First-principles data

| Compound | Case | Functional | Remark | Initial-state Ga 1s core-level shift (CLS) from the mean Ga binding energy in the defect-free film [eV] | Initial-state Ga 1s core-level binding energy shift relative to the same atom in the defect-free structure [eV] |
|---|---|---|---|---|---|
| amorphous InGaZnO$_{4}$ | Ga atom (bonded to 4 O; 3.99 Å from the defect) (the lower in shift of 2 such) at an O vacancy (charge 0; the missing O was bonded to 1 In, 1 Ga and 2 Zn; nearest metals Ga at 1.8 Å, In at 2.3 Å, Zn at 2.5 Å, Zn at 2.5 Å and Zn at 3.2 Å) | r2SCAN | not checked against measurements; a learned potential made the glass; with the core hole its sign may differ | -0.34 | 0.14 |